Simulation summary

* ZnBeS2 [No. 156]: PET-MAD-S 1.6 (machine-learned potential) (remark: without LO-TO splitting) highest zone-center phonon 580 cm-1
* Nb3CN [R3m]: PET-OMat-S (machine-learned potential) (remark: without LO-TO splitting) highest zone-center phonon 606 cm-1
* NbTaHfC3 [No. 107]: PET-OMAD-S (machine-learned potential) (remark: without LO-TO splitting) highest zone-center phonon 649 cm-1
* rocksalt strontium sulfide, at 2 GPa: PET-OMAD-S (machine-learned potential) (remark: without LO-TO splitting) highest zone-center phonon 197 cm-1 [observed: SrS (Fm-3m) at ambient pressure: zone-centre TO phonon = 185 cm⁻¹]
* B2 YMg, +2.4% uniaxial strain along [110], other dimensions held: MEAM (force field) (remark: without LO-TO splitting) highest zone-center phonon 160 cm-1
* ordered Hf0.75Zr0.25N [No. 187]: DFT (PBEsol) (remark: without LO-TO splitting) highest zone-center phonon 659 cm-1
* GaBNAs [No. 187]: PET-OMAD-S+D3(BJ) (machine-learned potential) (remark: without LO-TO splitting) highest zone-center phonon 917 cm-1
* NbSiC2 [P-4m2]: DFT (PBEsol) (remark: without LO-TO splitting) highest zone-center phonon 692 cm-1